DFT results

Task: estimate the PET-OMat-S (machine-learned potential) result for trigonal aluminum gallium nitride AlGaN$_2$ in #156 (remark: doubtful: the cell and its end members may not have kept one structure).
Answer: E$_{mix}$ (ref. AlN and GaN, both P63mc) 7.972 meV atom⁻¹